[HSE06] LiO [Pnma], (001) surface, 12.3 Å film: CBM depth below vacuum = 1.0 eV
[r2SCAN+D3(BJ)] KMgSbCl6 [P312]: formation energy per atom = -1.7 eV atom⁻¹